Calculated properties

According to r²SCAN, ZnICl (I212121) has a density of 3.76 g/cm³, an energy above competing phases of 11 meV/atom and a cohesive energy of 2.38 eV/atom.
At the r2SCAN+rVV10 level, AuCaSCl (Cmme) shows a density of 5.75 g/cm³ and a cohesive energy of 4.16 eV/atom.
At the r2SCAN+rVV10 level, Zr2PTe2 (R-3m) shows a density of 6.19 g/cm³, an energy above competing phases of -24 meV/atom, a cohesive energy of 5.39 eV/atom and a states at Fermi level of 0.34 per eV per atom.
At the GGA-PBEsol level, ZnPdMg (P4/nmm) shows a density of 6.63 g/cm³ and a states at Fermi level of 0.37 per eV per atom.
At the GGA-PBEsol level, AlNb3Zr2 (R-3m) shows a density of 7.10 g/cm³ and a states at Fermi level of 1.32 per eV per atom.
According to r2SCAN+rVV10, tetragonal lead tin fluoride has a density of 7.12 g/cm³ and a cohesive energy of 4.21 eV/atom. In experiments on PbSnF4 (P4/nmm), the density is 6.57 g/cm³ (tetragonal, X-ray density).
At the r2SCAN+rVV10 level, AlSb (F-43m) shows a density of 4.23 g/cm³, an energy above competing phases of -232 meV/atom and a cohesive energy of 3.50 eV/atom. Experiment gives it a density of 4.28 g/cm³ and a cohesive energy of 3.52 eV per atom.
According to r²SCAN, Ru3VB8 (Pmm2) has a density of 6.97 g/cm³, an energy above competing phases of 60 meV/atom, a cohesive energy of 6.46 eV/atom and a states at Fermi level of 0.25 per eV per atom.
At the r²SCAN level, In2Li3 (R-3m) shows a density of 4.39 g/cm³, an energy above competing phases of -7 meV/atom, a cohesive energy of 2.28 eV/atom and a states at Fermi level of 0.20 per eV per atom.
According to r²SCAN, NbRb2OCl5 (I4mm) has a density of 3.03 g/cm³, an energy above competing phases of -1 meV/atom and a cohesive energy of 4.02 eV/atom.
At the r²SCAN level, molybdenum dihydride (P6_3mc) shows a density of 7.82 g/cm³, an energy above competing phases of 64 meV/atom, a cohesive energy of 3.36 eV/atom and a states at Fermi level of 0.27 per eV per atom.
At the r2SCAN+rVV10 level, In2PbS4 (Fd-3m) shows a density of 5.19 g/cm³, an energy above competing phases of 105 meV/atom and a cohesive energy of 3.62 eV/atom. Experiment gives In2PbS4 (monoclinic) a density of 5.5 g/cm³.